Calculated properties

Within r2SCAN with HSE06 band edges, Sn on Zn's site in ZnInGaO4 (R3m) (in the growth that favours it most, with chemical potentials relative to the elements of 0 eV for Sn and -0.48 eV for Zn) (remark: not checked against measurements) is found to have a formation energy in the +2 charge state with the Fermi level at the valence band maximum of -4.86 eV and a ΔHf (EF = E_VBM + Eg/2) of -1.83 eV.
a 5-layer stack of BN in Ab Ba Ac Ba Ab stacking (sites lettered from the bottom, anions in capitals) was studied in optB86b-vdW (remark: not checked against measurements), where its mean on-site electrostatic potential of layer 2 with respect to that of layer 1 (layers labeled from the bottom) equals 26.1 mV, its mean on-site electrostatic potential of layer 3 with respect to that of layer 2 (layers labeled from the bottom) equals 137.6 mV, its mean on-site electrostatic potential of layer 4 with respect to that of layer 3 (layers labeled from the bottom) equals -137.6 mV and its mean on-site electrostatic potential of layer 5 with respect to that of layer 4 (layers labeled from the bottom) equals -26.1 mV.
Within ωB97M-V/SMD//B3LYP-D4, the Hf(OH)3-OHf(OH)3 + 2 HF reaction (aqueous, Hf-O cleavage, HfO2 cluster model) (3 further explicit waters, etchant at 1 mol/L, its parts already together, an alternative to the lowest path found, a path on which the metal first binds the new group) (remark: this method missed its lab check; the metal has fewer neighbors than in many solids, so may react far more easily than its film; the metal may hold too few waters; ωB97M-V's barriers on metals are below measured ones; forms with a further bridge, which can be much lower, were left out) is found to have a ΔG‡ at 25 °C (maximum rise in G from the reactants or any prior minimum) of 65.1 kJ mol⁻¹.
Within HSE, interstitial-type H defect near the boundary of non-crystalline Al2O3 on non-crystalline In3GaZn2O8 (0.5 Å into the amorphous Al2O3 from interface 2, bonded to 1 O at charge +1, bonded to 1 In + 1 Zn at charge -1) (remark: one site in one model; this method missed its lab check) is found to have a Fermi contact coupling of 1H at the atom carrying the most spin, charge state 0 of 875.5 MHz.